Task: estimate the TASK result for the F-decorated V_O near the interface between SiO2 and the polar GaN surfaces (1.2 Å into the amorphous SiO2 from interface 1, the Ga face, (0001), of GaN against SiO2) (remark: one site in one model; shallow levels aren't counted; includes a wider rearrangement of the stack).
Answer: thermodynamically stable charge state for EF at the GaN valence band maximum 1 e and thermodynamically stable charge state at EF = E_CBM in GaN -1 e